SmTaO4 (C2/c): theory against experiment

Density. Calculations give 8.52 g/cm³ with HSE06 and 8.51 g/cm³ with r2SCAN. Experiment gives 8.55 g/cm³ (X-ray diffraction).